First-principles data

We ran r2SCAN+rVV10 with HSE06 band edges on perovskite CaSnO3(001) covered by orthorhombic La3TaO7(001) and found that its valence band lineup (La3TaO7 measured from CaSnO3) is 0.456 eV and its conduction band lineup (La3TaO7 measured from CaSnO3) is 1.18 eV.

When β-Zr2N2S(0001) with a cubic TaN(100) overlayer is calculated with r2SCAN+rVV10, the closest atomic contact across the interface is 2.11 angstrom and the dipole-induced potential shift at the interface is -1.05 eV.

When F-43m BP(110) on F-43m ZnTe(110) is calculated with r2SCAN+rVV10 with HSE06 band edges, the valence band lineup (BP measured from ZnTe) is 0.519 eV and the conduction band lineup (BP measured from ZnTe) is 0.435 eV.

When P63/mmc MnBi(10-11) on I4/mmm Ba2ZnN2(101) is calculated with r2SCAN+rVV10, the closest atomic contact across the interface is 1.94 angstrom and the dipole-induced potential shift at the interface is 2.77 eV.

We ran r2SCAN+rVV10 on L-Mg2NF(001) with a cubic InP(100) overlayer and found that its ideal work of separation is 1.21 J/m^2, its closest atomic contact across the interface is 2.23 angstrom and its dipole-induced potential shift at the interface is 1.19 eV.

We ran r2SCAN+rVV10 on Cc Cu2SiS3(010) on Fd-3m Y2Ti2O7(110) and found that its ideal work of separation is 0.946 J/m^2, its closest atomic contact across the interface is 1.64 angstrom and its dipole-induced potential shift at the interface is 1.79 eV.

We ran r2SCAN+rVV10 on C2/c CaAl4O7(100) on P6322 BaAl2O4(0001) and found that its ideal work of separation is 1.97 J/m^2, its closest atomic contact across the interface is 1.74 angstrom and its dipole-induced potential shift at the interface is -0.0533 eV.

We ran r2SCAN+rVV10 with HSE06 band edges on CdBr2 on Mo0.75W0.25Te2 and found that its conduction band lineup (CdBr2 measured from Mo0.75W0.25Te2) is 0.132 eV.

We ran HSE06 with r2SCAN's spin-orbit shift on a PtS2/WS2 heterobilayer and found that its calculated bandgap of WS2 is 2.04 eV and its calculated bandgap of PtS2 is 2.62 eV.

When cubic TiN(100) on top of X1-La2SiO5(010) is calculated with r2SCAN+rVV10 with HSE06 band edges (remark: this method failed a lab check: a barrier's change between two metals on one substrate), the n-type Schottky barrier is 1.40 eV and the p-type Schottky barrier is 4.84 eV.

We ran r2SCAN+rVV10 on Cmcm CaSO4(100) on I41/a NbO2(100) and found that its ideal work of separation is 0.459 J/m^2, its closest atomic contact across the interface is 2.33 angstrom and its dipole-induced potential shift at the interface is 0.121 eV.

In experiments on HfSiO4 (amorphous), the band gap is 6.0 eV. We ran HSE06 on tetragonal HfSiO4 (hafnium silicate) in #141 and found that its calculated bandgap energy is 7.2 eV.

When monoclinic NbTe2(20-1) with a face-centered cubic Ag(111) overlayer is calculated with r2SCAN+rVV10, the ideal work of separation is 1.01 J/m^2, the closest atomic contact across the interface is 2.80 angstrom and the contact potential difference V_CPD is -0.357 eV.

We ran r2SCAN+rVV10 with HSE06 band edges on cubic PrN(100) covered by cubic ScNiBi(110) (remark: 4f levels left out) and found that its valence band lineup (ScNiBi measured from PrN) is 0.967 eV and its conduction band lineup (ScNiBi measured from PrN) is 0.753 eV.

We ran r2SCAN+rVV10 on cubic K2Se(111) with a monoclinic TaTe2(20-1) overlayer (remark: this method failed a lab check: work of separation) and found that its ideal work of separation is 0.283 J/m^2.

We ran r2SCAN+rVV10 with HSE06 band edges on X1-La2SiO5(100) covered by tetragonal Ba4As2O(001) and found that its valence band lineup (Ba4As2O measured from La2SiO5) is 3.02 eV and its conduction band lineup (Ba4As2O measured from La2SiO5) is -2.09 eV.

We ran HSE06 with r2SCAN's spin-orbit shift on a ZrSe2/GaSe heterobilayer and found that its calculated bandgap of GaSe is 2.98 eV and its calculated bandgap of ZrSe2 is 1.08 eV.

When Fm-3m NaCl(110) on P-43m Cu3VS4(110), fit 2 is calculated with r2SCAN+rVV10 with HSE06 band edges, the valence band lineup (NaCl measured from Cu3VS4) is -2.82 eV and the conduction band lineup (NaCl measured from Cu3VS4) is 1.86 eV.

When the β-Ga1.75In0.25O3/β-Al1.25In0.25Ga0.5O3 heterojunction (substrate: β-Ga2O3(010)) is calculated with a dielectric-dependent hybrid with spin–orbit coupling, the conduction band lineup (β-Al1.25In0.25Ga0.5O3 measured from β-Ga1.75In0.25O3) is 0.971 eV, the calculated bandgap of β-Ga1.75In0.25O3 is 4.85 eV and the calculated bandgap of β-Al1.25In0.25Ga0.5O3 is 5.92 eV.

When tetragonal Cu2HgSiTe4(001) with a hexagonal AlB2(10-11) overlayer, lattice match 2 is calculated with r2SCAN+rVV10 (remark: this method failed a lab check: work of separation), the ideal work of separation is 0.882 J/m^2.

When Cd0.3125Mg0.6875S0.1875Te0.8125/Hg0.375Mg0.625S0.4375Te0.5625 on MgSe0.5625Te0.4375(001) is calculated with HSE06 with spin–orbit coupling, the conduction band lineup (Hg0.375Mg0.625S0.4375Te0.5625 measured from Cd0.3125Mg0.6875S0.1875Te0.8125) is -0.730 eV, the valence band lineup (Cd0.3125Mg0.6875S0.1875Te0.8125 measured from Hg0.375Mg0.625S0.4375Te0.5625) is 0.0726 eV, the calculated bandgap of Cd0.3125Mg0.6875S0.1875Te0.8125 is 2.19 eV and the calculated bandgap of Hg0.375Mg0.625S0.4375Te0.5625 is 1.54 eV.

We ran r2SCAN on tetragonal HfCuSiAs in #129 and found that its r2SCAN work of adhesion to Zn(0001) is 1.15 J/m^2, its specific interfacial energy in contact with zinc (0001) using the r2SCAN functional is 0.61 J/m^2 and its r2SCAN wetting ratio with Zn(0001) is 1.473.

When Ga2O3 (C2/m) is measured, the band gap is 4.85 eV (β, approximate). When β-Ga2O3 in C2/m is calculated with DD-r2SCANH with spin-orbit coupling, the calculated bandgap energy is 5.5 eV.

When cubic InP(100) covered by tetragonal Cu2ZnSiTe4(001) is calculated with r2SCAN+rVV10 with HSE06 band edges, the valence band lineup (Cu2ZnSiTe4 measured from InP) is -0.137 eV and the conduction band lineup (Cu2ZnSiTe4 measured from InP) is -0.640 eV.

We ran r2SCAN+rVV10 on Fm-3m Ag(110) on Fm-3m K2SiF6(110), fit 3 (remark: this method failed a lab check: work of separation) and found that its ideal work of separation is 0.314 J/m^2.

We ran r2SCAN+rVV10 on R-3m Sr3V2O8(0001) on R-3c AlF3(0001) and found that its ideal work of separation is 0.243 J/m^2, its closest atomic contact across the interface is 2.72 angstrom and its dipole-induced potential shift at the interface is -0.138 eV.

We ran r2SCAN+rVV10 on tetragonal HfO2(001) with a fcc Ni(100) overlayer (remark: this method failed a lab check: work of separation) and found that its ideal work of separation is 2.04 J/m^2.

When tetragonal SnO2(100) with a rock-salt KH(100) overlayer, lattice match 3 is calculated with r2SCAN+rVV10, the ideal work of separation is 0.378 J/m^2, the closest atomic contact across the interface is 2.74 angstrom and the dipole-induced potential shift at the interface is -2.21 eV.

When tetragonal AgYTe2(001) with a hexagonal Hf2S(0001) overlayer is calculated with r2SCAN+rVV10 (remark: this method failed a lab check: work of separation), the ideal work of separation is 2.09 J/m^2.

We ran r2SCAN+rVV10 on rhombohedral ordered PbTe0.5Se0.5 in #166 and found that its rigidity modulus is 29 GPa and its Young's modulus E is 72 GPa.

We ran r2SCAN+rVV10 with HSE06 band edges on P6/mmm SrPd5(10-10) on Fm-3m CaSe(100) (remark: this method failed a lab check: a barrier's change between two metals on one substrate) and found that its n-type Schottky barrier is 1.11 eV and its p-type Schottky barrier is 1.74 eV.

We ran r2SCAN+rVV10 with HSE06 band edges on the monolayer arsenene/W(110) interface (remark: the sheet didn't stay whole; this method failed a lab check: a barrier's change between two contacts, against spectra) and found that its n-type Schottky barrier is 1.10 eV and its p-type Schottky barrier is 1.01 eV.